Calculated properties

Compound & Symmetry & Case & Method & Remark & Result \\
\hline
VPdNi & P-6m2 & - & vdW-DF & - & D(E) averaged from about 0.2 eV below to about 0.2 eV above EF 0.884 states/eV per atom; average Fermi velocity 3.498 10⁵ m/s \\
RhCu2Al4 & R-3m & - & HSE & - & D(E) averaged from about 0.2 eV below to about 0.2 eV above EF 0.369 states/eV per atom \\
TaPd2Ni & P4/mmm & -3.6% (001) biaxial strain, out-of-plane dimension fixed & GGA-PBEsol & - & D(E) averaged from about 0.2 eV below to about 0.2 eV above EF 1.582 states/eV per atom; average Fermi velocity 1.963 10⁵ m/s; max. atomic spin moment ms 0.000 μ_B; strain-induced change in total energy 66.42 meV per atom; mean in-plane normal stress in the tension-positive convention -23.13 GPa \\
MgYAg2 & Fm-3m & - & LAK & - & D(E) averaged from about 0.2 eV below to about 0.2 eV above EF 0.689 states/eV per atom; average Fermi velocity 5.241 10⁵ m/s \\
Hf3NbC2N2 & Pmm2 & - & r²SCAN+rVV10 & - & D(E) averaged from about 0.2 eV below to about 0.2 eV above EF 0.237 states/eV per atom \\
Sc3Au2Zn3 & P-62m & - & rev-vdW-DF2 & - & D(E) averaged from about 0.2 eV below to about 0.2 eV above EF 0.792 states/eV per atom \\
indium(I) selenide (In2Se) & P-3m1 & - & HSE & - & D(E) averaged from about 0.2 eV below to about 0.2 eV above EF 0.263 states/eV per atom; average Fermi velocity 8.917 10⁵ m/s \\
V3S2 & I4/mmm & - & HSE06+D3(BJ) & doubtful: this method may have relaxed the cell to another structure than the given one & D(E) averaged from about 0.2 eV below to about 0.2 eV above EF 0.366 states/eV per atom \\
W2MoPt & Pmmm & - & optB88-vdW & - & D(E) averaged from about 0.2 eV below to about 0.2 eV above EF 0.876 states/eV per atom; average Fermi velocity 4.021 10⁵ m/s \\
CdCo2P2 & I4/mmm & - & optB88-vdW & - & D(E) averaged from about 0.2 eV below to about 0.2 eV above EF 0.690 states/eV per atom \\
TaNbZn & P4/nmm & - & HSE12 & - & D(E) averaged from about 0.2 eV below to about 0.2 eV above EF 0.719 states/eV per atom \\
LaPtAs & I41md & (110)-plane biaxial strain: +3% & OFR2 & - & D(E) averaged from about 0.2 eV below to about 0.2 eV above EF 0.459 states/eV per atom; strain-induced change in total energy 20.85 meV per atom; mean in-plane normal stress in the tension-positive convention 4.769 GPa \\